Calculated properties

When Lu2Ru3Zn (space group P63/mmc) (no spin) is calculated with DFT (r2SCAN), the D_calc is 11.67 g/cc, the cohesive energy of the solid is 5.19 eV atom⁻¹ and the density of states at the Fermi energy is 1.22 per eV per atom.
We ran r2SCAN+rVV10 on silver ruthenium fluoride (AgRuF6) (space group P42/mcm) and found that its D_calc is 5.00 g/cc, its decomposition energy (negative if stable) is -70 meV atom⁻¹ and its cohesive energy of the solid is 3.75 eV atom⁻¹.
We ran DFT (r2SCAN) on vanadium tungsten aluminum carbide (V3WAl2C2) (space group P3m1) and found that its D_calc is 7.06 g/cc, its decomposition energy (negative if stable) is 44 meV atom⁻¹, its cohesive energy of the solid is 6.01 eV atom⁻¹ and its density of states at the Fermi energy is 0.53 per eV per atom.
We ran DFT (r2SCAN) on 1T-palladium diselenide (space group P-3m1) and found that its decomposition energy (negative if stable) is 17 meV atom⁻¹ and its density of states at the Fermi energy is 0.39 per eV per atom.
We ran r2SCAN+rVV10 on BOTa (space group P-3m1) and found that its D_calc is 10.81 g/cc, its decomposition energy (negative if stable) is 299 meV atom⁻¹, its cohesive energy of the solid is 7.48 eV atom⁻¹ and its density of states at the Fermi energy is 0.20 per eV per atom.
We ran DFT (r2SCAN) on manganese cobalt arsenide (MnCoAs) (space group P-62m) and found that its ΔHf is -0.3 eV atom⁻¹.
When Li3Ni2Ga3 intermetallic (space group I-42d) is calculated with DFT (PBE), the magnetization M is 0.0 μB per atom.
When potassium nickel aluminum oxide (KNi2AlO6) (space group Cmcm) is calculated with r2SCAN+rVV10, the G is 42 GPa and the Young's modulus (Y) is 107 GPa.
We ran DFT (r2SCAN) on CdTl3 intermetallic (space group Pm-3m) and found that its cell volume per atom is 28 Å³/atom.
When sodium beryllium antimonide (NaBeSb) (space group P63/mmc) is calculated with DFT (r2SCAN), the magnetization M is 0.0 μB per atom.
We ran DFT (PBEsol) on MnFeRu6 intermetallic (space group Cmcm) and found that its ΔHf is 0.1 eV atom⁻¹.
When Co2S3Se (space group Pm) is calculated with DFT (r2SCAN), the ΔHf is -0.4 eV atom⁻¹.